1. MnCl₄ [P2/c]: rVV10 largest spin moment on one atom 2.605 μB